hexagonal PdSrSb (P63/mmc), (11-20) surface, 11.2 Å film
functional: BEEF-vdW
E_vac − EF: 4.17 eV

Mg2InGa (P4/mmm)
functional: r2SCAN
density of electronic states g(E) within roughly 0.4 eV on either side of the Fermi level: 0.336 states/eV per atom

hexagonal AlCoTi (P-62m)
functional: PBEsol
elastic constant C13: 122.1 GPa
elastic constant C33: 205.4 GPa
elastic constant C44: 94.82 GPa
maximum site-projected spin moment: 0.244 Bohr magnetons
Poisson's ratio (Hill): 0.327
aggregate compressional wave velocity VP: 6.702 km s⁻¹

tetragonal NiY5Se4 (I4/m), (001) surface, 11.4 Å film
functional: r2SCAN+rVV10
specific surface energy: 0.84 J/m^2

Ca5Au4Ge (P4/mmm), (110) surface, 10.0 Å film
functional: PET-OMat-S (machine-learned potential)
specific surface energy: 0.50 J/m^2

trigonal Sc2O (P-3m1), (11-20) surface, 4.8 Å film
functional: PBEsol
density of electronic states g(E) within roughly 0.2 eV on either side of the Fermi level: 1.247 states/eV per atom

rhombohedral Rb2O (R-3m), (11-20) surface, 6.3 Å film
functional: HSE06
remark: doubtful: the cells may differ in a second way, such as a distortion that only some of them made, so their differences needn't come from the stated change
electron affinity (EA): 1.29 eV

trigonal Pd6BC (P312)
functional: WC
remark: doubtful: it includes the strain energy of another functional's geometry
mixing enthalpy with respect to P6322 Pd3B and P6322 Pd3C: -1.456 meV atom⁻¹

monoclinic GaNi3Mn (C2/c), (010) surface, 12.9 Å film
functional: r2SCAN
total magnetic moment per atom: 0.98 μ_B/atom

trigonal NiPdCo6 (P3m1), (11-20) surface, 5.0 Å film
functional: SevenNet-0 (machine-learned potential)
specific surface energy: 2.15 J/m^2

Rb2IrF6 (Fm-3m)
functional: PBEsol
remark: doubtful: the average over energy may be far from the value at the Fermi level itself, and can even change the other way
density of electronic states g(E) within roughly 0.4 eV on either side of the Fermi level: 0.557 states/eV per atom
spin polarization near EF: -65.87 %

KC2N2I (C2/m), neutral K vacancy, 24-atom cell
functional: PBEsol
remark: doubtful: the moment doesn't fit the electron count, so bands are partly filled on this k-mesh
calculated largest spacing between adjacent energy levels near the Fermi level: 4.799 eV
calculated occupied-unoccupied gap: 0.000 eV

La2GaAl5 (Amm2)
functional: HSEsol+SOC
calculated energy band gap: 0.00 eV

tetragonal Ag4Pt5 (I4/mmm), (100) surface, 8.5 Å film
functional: r2SCAN
density of electronic states g(E) within roughly 0.2 eV on either side of the Fermi level: 0.909 states/eV per atom

β-TeI (C2/m)
functional: DD-r2SCANH
calculated largest spacing between adjacent energy levels near the Fermi level: 1.335 eV
calculated occupied-unoccupied gap: 1.335 eV
measured: band gap = 0.78 eV (β, single crystal, thermal gap from conductivity, electrical conductivity vs temperature)

MgHfBi, (100) film, about 11 Å thick ({110} on the underlying tetragonal axes), with Al for the outermost Mg
functional: HSE06
E_vac − EF: 4.18 eV

monoclinic Cu9LaSr2 (C2/m), neutral v_Cu center (site 3 of 3), 36-atom cell
functional: PBEsol
density of electronic states g(E) within roughly 0.4 eV on either side of the Fermi level: 0.536 states/eV per atom

tetragonal ZnAuCa4 (P4/mmm), neutral v_Au center, 24-atom cell
functional: vdW-DF-C09
density of electronic states g(E) within roughly 0.4 eV on either side of the Fermi level: 0.812 states/eV per atom

tetragonal CrK3O8 (I-42m), Cs_K center (12-fold site), 1 in 6
functional: LDA+U
calculated largest spacing between adjacent energy levels near the Fermi level: 2.011 eV
calculated occupied-unoccupied gap: 2.011 eV

tetragonal GaZn2Co2 (P4/mbm)
functional: r2SCAN
V/N: 12.9 Å³ per atom

tetragonal ZrScGe (P4/nmm), (001) surface, 22.5 Å film
functional: LDA
remark: doubtful: it includes the strain energy of another functional's geometry
specific surface energy: 1.10 J/m^2

CeSbTe, film, in (001) orientation,, about 9 Å thick, with Se for the outermost Te
functional: r2SCAN
E_vac − EF: 4.68 eV

tetragonal InCu3Se4 (I-42m)
functional: PBEsol
lowest q = 0 optical phonon frequency ν_opt (minus sign if imaginary): 64.13 cm-1

orthorhombic ordered Sn4As3Se0.5S0.5 (Immm)
functional: SevenNet-0 (machine-learned potential)
heat of formation: -0.16 eV per atom